First-principles data

r2SCAN run on CaPd2P4 in I4/mmm, on the lattice of BaPd2P4 (remark: without LO-TO splitting) finished: highest optical phonon frequency at Γ = 493 1/cm
r2SCAN run on ReCoGe in P63/mmc (remark: without LO-TO splitting) finished: highest optical phonon frequency at Γ = 285 1/cm
PET-OMAD-S (machine-learned potential) run on ZrGeTe in P4/nmm (remark: without LO-TO splitting) finished: highest optical phonon frequency at Γ = 226 1/cm
HSE06 run on tetragonal Ca2InGaP2 in P4mm, #99, P = 3 GPa (remark: without LO-TO splitting) finished: highest optical phonon frequency at Γ = 393 1/cm
r2SCAN run on tetragonal BaCdTe2 in I-4m2, #119 (remark: without LO-TO splitting) finished: highest optical phonon frequency at Γ = 141 1/cm
PBEsol run on PdNiGe in P4/nmm, +1.5% biaxial strain in the (110) plane, other dimensions held (remark: without LO-TO splitting) finished: highest optical phonon frequency at Γ = 287 1/cm
PET-OMAD-S (machine-learned potential) run on tetragonal NbIr in P4/mmm, #123, +0.8% biaxial strain parallel to (110) (remark: without LO-TO splitting) finished: highest optical phonon frequency at Γ = 203 1/cm
r2SCAN run on cubic Pd7Hg in Fm-3m, #225 (remark: without LO-TO splitting) finished: highest optical phonon frequency at Γ = 211 1/cm